[r2SCAN] tetragonal RuAuAl2 (001) surface (P4/mmm, No. 123): surface energy = 1.41 J/m²
[r2SCAN] orthorhombic Zn2NCl (100) surface (Pna2_1, No. 33): surface energy = 0.73 J/m²
[r2SCAN] Th8Zn5Ga3Si10 (Amm2), (119) surface: surface energy = 1.04 J/m²
[r2SCAN] MnP-type PtGe (210) surface (Pnma, No. 62): surface energy = 1.07 J/m²
[r2SCAN] tetragonal ScTaAl2 (203) surface (P4/mmm, No. 123): surface energy = 1.76 J/m²
[r2SCAN] monoclinic CuMg5O6 (131) surface (C2/m, No. 12): surface energy = 1.04 J/m²
[r2SCAN] hexagonal Zr3Nb2Ga3C (11-22) surface (P6_3/mcm, No. 193): surface energy = 2.11 J/m²
[r2SCAN] tetragonal Sc2Fe3Si5 (101) surface (P4/mnc, No. 128): surface energy = 1.55 J/m²
[r2SCAN] tetragonal Co5Si (001) surface (P4/mmm, No. 123): surface energy = 2.18 J/m²
[r²SCAN+rVV10] monoclinic PtAg2 (100) surface (C2/m, No. 12): surface energy = 1.52 J/m²
[r2SCAN] triclinic LiScZr15O31 (001) surface (P1, No. 1) (remark: may be polar): surface energy = 1.32 J/m²
[r2SCAN] trigonal Tl2Hf4N3 (0001) surface (P-3m1, No. 164): surface energy = 0.45 J/m²
[r²SCAN+rVV10] monoclinic Ni7Ga16CrS32 (001) surface (C2/m, No. 12): surface energy = 0.13 J/m²
[r2SCAN] trigonal Ni5Pt3 (0001) surface (P3m1, No. 156): surface energy = 1.28 J/m²
[r2SCAN] orthorhombic Cu4GaTi3Ru4O24 (010) surface (Immm, No. 71): surface energy = 0.53 J/m²
[r2SCAN] tetragonal Be8PbGe7P16 (103) surface (P-4, No. 81) (remark: may be polar): surface energy = 1.13 J/m²
[r2SCAN] hexagonal Mg3BeGa5 (20-21) surface (P-62m, No. 189): surface energy = 0.84 J/m²
[r2SCAN] cubic SnTe2 (511) surface (Pa-3, No. 205): surface energy = 0.15 J/m²
[r2SCAN] rhombohedral Li3Ga5N6 (0001) surface (R3m, No. 160) (remark: may be polar): surface energy = 0.95 J/m²
[r2SCAN] rhombohedral Li3Ti7Ir7Cu3Ga3Sb4 (3-1-21) surface (R3, No. 146): surface energy = 1.55 J/m²
[r²SCAN+rVV10] monoclinic K2PbSnCl6 (100) surface (P2_1/c, No. 14) (remark: perhaps lowered by a distortion): surface energy = 0.20 J/m²
[r²SCAN+rVV10] monoclinic Se2S (201) surface (C2, No. 5): surface energy = 0.24 J/m²
[r2SCAN] Ta5CN4 (Amm2), (071) surface: surface energy = 3.12 J/m²
[r2SCAN] tetragonal LaNi3Ge3 (104) surface (P4/nmm, No. 129), nonmagnetic calculation: surface energy = 1.01 J/m²